DFT results

crystal & space group & case & method & remark & density of electronic states g(E) within roughly 0.2 eV on either side of the Fermi level [states/eV per atom] \\
\hline
Sc4PSe3 & Pm-3m, #221 & -2% biaxial strain in the (111) plane & HSE06 hybrid DFT & doubtful & 0.445 \\